Computed values

1. tetragonal BaS3(001)/cubic Rb2TeCl6(100) interface, coincidence cell 2: r²SCAN+rVV10 with HSE06 band edges barrier height for holes going from BaS3 to Rb2TeCl6 1.56 eV, barrier height for electrons going from Rb2TeCl6 to BaS3 0.942 eV
2. In0.125Ga0.875Sb/GaSb grown on GaSb(001): HSE06 + spin-orbit coupling barrier height for electrons going from In0.125Ga0.875Sb to GaSb 0.0846 eV, barrier height for holes going from In0.125Ga0.875Sb to GaSb 0.0518 eV, calculated band gap of In0.125Ga0.875Sb 0.453 eV, calculated band gap of GaSb 0.589 eV
3. delafossite PtCoO2(11-20) on tetragonal Ti5Si4(001): r²SCAN+rVV10 separation work 4.06 J/m2, shortest film–substrate distance 1.79 angstrom, contact potential V_c 1.32 eV
4. Bi2Ti2O7 [Fd-3m]: HSE06 with spin-orbit coupling calculated VBM–CBM gap 3.38 eV; vs experiment: band gap 3.0 eV
5. A15 Cr3Si(110)/skutterudite CoSb3(110) interface: r²SCAN+rVV10 with HSE06 band edges (remark: this method failed a lab check: a barrier's change between two metals on one substrate) electron Schottky barrier 0.655 eV, hole Schottky barrier 0.139 eV
6. orthorhombic Sr3P4(010)/cubic AlP(110) interface: r²SCAN+rVV10 with HSE06 band edges barrier height for holes going from Sr3P4 to AlP 1.04 eV, barrier height for electrons going from AlP to Sr3P4 0.276 eV
7. cubic GaN(110)/rhombohedral B6As(10-11) interface: r²SCAN+rVV10 with HSE06 band edges barrier height for holes going from GaN to B6As -0.425 eV, barrier height for electrons going from B6As to GaN -0.812 eV
8. Pm-3m VTc(100) on I-42d AgAlS2(101): r²SCAN+rVV10 with HSE06 band edges (remark: this method failed a lab check: a barrier's change between two metals on one substrate) electron Schottky barrier 0.908 eV, hole Schottky barrier 2.28 eV
9. orthorhombic ZrGe2(010) on tetragonal InGaSb2(100) [zincblende (110)]: r²SCAN+rVV10 shortest film–substrate distance 2.60 angstrom, interface dipole potential step ΔV -0.818 eV
10. hexagonal Pt2Si3(10-10)/cubic InP(110) interface: r²SCAN+rVV10 with HSE06 band edges (remark: this method failed a lab check: a barrier's change between two metals on one substrate) electron Schottky barrier 0.387 eV, hole Schottky barrier 0.995 eV
11. rhombohedral KSmS2(10-14) on tetragonal MgF2(100): r²SCAN+rVV10 separation work 0.376 J/m2, shortest film–substrate distance 2.40 angstrom, interface dipole potential step ΔV -0.791 eV
12. rhombohedral B13C2(01-12) on cubic ZnS(110): r²SCAN+rVV10 (remark: this method failed a lab check: work of separation) separation work 1.93 J/m2